Calculated properties

1. a 3-atom Cu cluster on bare GaAs(110), lowest form found, unreacted with the surface: r²SCAN+rVV10 (remark: this method missed its lab check; an atom lies within the surface) energy to detach one atom as an isolated adatom 0.36 eV
2. amorphous indium-zinc oxide (1:3 In:Zn), O atom (bonded to 1 In and 3 Zn at 1.98 to 2.20 Å), quenched sample no. 2, free of defects: r2SCAN (remark: such values missed their lab check; a learned potential made the glass) quadrupole coupling C_Q of ¹⁷O -4.43 MHz, field-gradient asymmetry η 0.24
3. pristine Ru(0001), reaction Ru(EtCp)2 → C14H17Ru* + H* (by C-H scission; Ru(EtCp)2 = bis(ethylcyclopentadienyl)ruthenium) at a full inhibitor layer of isopropanol (bound by iPrOH → C3H7O* + ½ H2; 3.8 per nm²), less one molecule per cell,, 1.57 nm² of surface per supercell: rev-vdW-DF2//r²SCAN+rVV10 (remark: not checked against measurements; a lower path may exist; the inhibitors move aside, over an unknown barrier; the top may be a constrained point on the way into the layer) transition-state energy (relative to the separated reactants) 0.95 eV, activation barrier (from the adsorbed state) 1.44 eV, shift of the transition-state energy by the inhibitor (inhibited less uninhibited surface, each at its best site) 2.78 eV
4. the aqueous cleavage of the Si-O bond of Si(OSiH3)(OH)2-OSiH3 (a cluster model of SiO2) by water (helped by H2SO4), 3 further explicit waters, etchant at 1 mol/L, its parts already together, associative path: LC-ωPBE-D3(BJ)/SMD//B3LYP-D4 (remark: this method missed its lab check; the change with temperature is unreliable) log10 of the Eyring rate per bond in s⁻¹ (80 °C, 1 mol/L of preassociated etchant) 0.5, log10 of the Eyring rate per bond in s⁻¹ (160 °C, 1 mol/L of preassociated etchant) 0.9
5. interstitial O in non-crystalline Ga-Zn oxide of metal ratio Ga:Zn = 1:1, at a site where it rests at charge 0 as a peroxide ion, with O bonded to Zn at 1.99 Å, Ga at 2.01 Å, and O bonded to Ga at 1.89 Å, Fermi level at the conduction band minimum, against ½O2: HSE06 (remark: a learned potential made the glass; not checked against measurements, and a related check on crystals missed; a single hole may be bound too weakly; one site in one model; includes a lasting rearrangement of the glass) formation energy (charge -1) -0.06 eV
6. interfacial Si dangling bond (O₂Si back-bonds) at the Si(110)/SiO$_2$ interface, 1.4 Å into the amorphous SiO2 from interface 1, total charge 0, reaction: Si-H → bare Si + H on a nearby anion: HISS (remark: one path at one site in one model; the same calculation in HSE06 missed its lab check) forward barrier 3.75 eV, reverse barrier 1.00 eV, reaction energy (final less initial state) 2.74 eV
7. gaseous TaCl4(OMe), name: tetrachloro(methoxo)tantalum: ωB97M-V//ωB97X-D3(BJ) change in the cation's energy on relaxing from the neutral's geometry -1.01 eV, change in the anion's energy on relaxing from the neutral's geometry -0.90 eV
8. bare CoSi2(111), ending in a Si-Co-Si trilayer, C atom (in C4H12NSi; bonded to 3 H and C; one of 2 alike) of reacted SiH3(NEt2) (split into C4H12NSi (on Co and Si) and H (on Co and Si)), coverage 0.91 per nm²: r²SCAN on r²SCAN+rVV10 geometries (remark: other products may be lower) Bader charge of C (ground state) -0.01 e, Bader charge of C (with the core hole, counting its charge) -1.12 e, adsorbate's gain of Bader electrons with the core hole (which overstates the charge transfer) 0.38, range of the initial-state C 1s shifts over the like atoms (highest less lowest) 0.22 eV
9. interstitial H in non-crystalline In-Ga oxide of metal ratio In:Ga = 3:1, number of atoms: 180, sample index: 2, Fermi level: CBM, reference: ½H$_2$: HISS (remark: a learned potential made the glass; not checked against measurements) formation energy at the most stable site (charge +1) -1.04 eV, formation energy at the most stable site (charge -1, counting only the hydride at -1) 0.40 eV, formation energy at the most stable site (charge -1, as a hydroxyl beside two trapped electrons) -0.09 eV
10. the gas-phase dissociation Ti(SiCl3)Cl3 → TiCl3 + SiCl3: ωB97M-V//ωB97X-D3(BJ) (remark: not checked against measurements) bond dissociation energy at 0 K 1.65 eV
11. Pca2₁ Hf$_{0.5}$Zr$_{0.5}$O$_2$ with 6.25% Ce on the cation sites, epitaxially strained to the (111) plane of the polar phase at +2% biaxial strain, in its own lowest-energy orientation, single Hf$_{15}$Zr$_{15}$Ce$_2$O$_{64}$ SQS: LDA (remark: not checked against measurements) energy relative to the polar Pca21 film 0.0 meV per formula unit
12. O vacancy in amorphous Al$_2$O$_3$ stack with TaN(001) electrodes and 4.8 extra O per nm², in amorphous Al$_2$O$_3$, 9.5 Å from the outermost electrode layer at interface 1, site with 2 Al nearest neighbours, areal density 8.0×10¹³ cm⁻²: r2SCAN (remark: one site in one model; unstable Bader basins) number of Bader electrons that the electrode gains from the defect -0.01
13. surface reaction PH$_3$_ads → PH$_2$_ads + H_ads on single-crystal Rh(111): rev-vdW-DF2 (remark: this method missed its lab check; the saddle is mainly another motion than the bond's breaking) activation barrier from the adsorbed reactant 0.10 eV, energy of the transition state relative to the gas-phase reactant -1.61 eV
14. amorphous SiO$_2$ film surface with an areal OH density of 4.1/nm², reaction O-[C4H12NSi]* + Hf(MeCp)2Me2 → O-Hf(MeCp)2Me* + [C4H12NSi]Me (Hf(MeCp)2Me2 = dimethylbis(methylcyclopentadienyl)hafnium) at a full inhibitor layer of bis(dimethylamino)dimethylsilane (bound by SiMe2(NMe2)2 + H* → SiC4H12N* + C2H7N; 2.1 per nm²), 1.45 nm² supercell, gas pressure 10 Pa: transition-state theory on r²SCAN+rVV10 (remark: not checked against measurements; a higher saddle may lie on the way; from a constrained structure, not a true saddle; one patch of a glass that a learned potential made; the slab has a lower form; with estimated vibrations) log10 of the prefactor of the reaction from the adsorbed state in s⁻¹ (250 °C) 11.5, log10 of the rate constant of the reaction from the adsorbed state in s⁻¹ (250 °C) -15.3
15. Ni adatom on Ni/Si-terminated fluorite NiSi2(331), most stable termination, unreconstructed: RPBE (remark: the same calculation in r2SCAN missed its lab check on pure metals' adatoms; which defect holds an off-stoichiometry is unsure; a lower path may exist; this ideal face wouldn't be stable in equilibrium) activation energy of diffusion, formation plus migration (along [-110], stoichiometric crystal at 300 °C) 2.17 eV, activation energy of diffusion, formation plus migration (across [-110], stoichiometric crystal at 300 °C) 2.91 eV
16. a-In$_2$O$_3$, O atom (bonded to 3 In; 2.93 Å from the defect) at an O vacancy holding one H (charge +1; as H on metal; the missing O was bonded to 3 In; nearest metals In at 2.2 Å, In at 2.2 Å, In at 2.3 Å, In at 3.8 Å and In at 3.8 Å): r2SCAN (remark: such values missed their lab check; a learned potential made the glass) quadrupole coupling C_Q of ¹⁷O 5.09 MHz, field-gradient asymmetry η 0.69